Calculated properties

* Y3BO6 (yttrium oxyborate) in Cmc21, No. 36: PBE0 theoretical least direct gap 6.95 eV, density 5.12 g/cm³
* Cs3Mo5S10F3 in C2, No. 5: r2SCAN+rVV10 theoretical least direct gap 1.53 eV
* thortveitite-type nickel pyroarsenate: r2SCAN meta-GGA theoretical least direct gap 2.89 eV
* RbCuF4 in I4/mcm, No. 140: r2SCAN meta-GGA theoretical least direct gap 1.26 eV
* SrMgGe in Pnma, No. 62: HSE06 hybrid DFT theoretical least direct gap 0.40 eV, density 3.95 g/cm³, energy above competing phases 9 meV/atom
* SrTiF6 in R-3m: r2SCAN+U theoretical least direct gap 5.13 eV
* CrOF in I41md: HSE06 hybrid DFT theoretical least direct gap 4.55 eV
* wulfenite (PbMoO4) in I41/a: HSE06+D3 theoretical least direct gap 3.93 eV, density 6.96 g/cm³, energy above competing phases -97 meV/atom [experiment: density = 6.816 g/cm³ (wulfenite, tetragonal, X-ray)]
* cubic perovskite cesium germanium bromide: HSE06 hybrid DFT theoretical least direct gap 0.86 eV
* KTl2O2F3 in R-3m: HSE06 hybrid DFT theoretical least direct gap 1.71 eV
* Fe2HfCl10 in C2/m, No. 12: r2SCAN+rVV10 theoretical least direct gap 0.91 eV
* ordered Rb0.5K0.5MgF3 in Fm-3m, No. 225: HSE06 hybrid DFT theoretical least direct gap 9.45 eV, density 3.60 g/cm³, energy above competing phases 4 meV/atom
* Cs2HgPb in Cmcm, No. 63: HSE06 hybrid DFT theoretical least direct gap 0.63 eV, density 5.69 g/cm³
* Rb2CuP3S9 in P-1, No. 2: HSEsol theoretical least direct gap 3.28 eV, density 2.45 g/cm³, energy above competing phases -20 meV/atom
* SbAs3Se6 in P1: HSE06 hybrid DFT theoretical least direct gap 2.00 eV
* Mn2VSe3 in P63/mcm: HSE06 hybrid DFT theoretical least direct gap 3.01 eV